| Compound | Space group | System | Theory | Result |
|---|---|---|---|---|
| Sb5 Sc6 Se1 | #12 | - | HSE06 | calculated band-gap energy 0.00 eV |
| Ge1 Hf1 O4 | #15 | Pb on the Hf site, site fraction 1/4 | DD-RSH-CAM | calculated widest gap in the density of states around E$_F$ 4.439 eV; calculated energy of the lowest unoccupied state relative to the highest occupied state 4.439 eV |